With r2SCAN, we obtain for Ti<sub>4</sub>Pd<sub>4</sub>Au (No. 139) an interstitial electron count per f.u. of 0.22. Calculations on HfTi4Ni (P4/mmm) with r2SCAN yield an interstitial electron count per f.u. of 0.40. With r2SCAN, we obtain for HfZrPdAu (No. 99) an interstitial electron count per f.u. of 0.11. With r2SCAN, we obtain for CeScSi (No. 139) an interstitial electron count per f.u. of 0.05.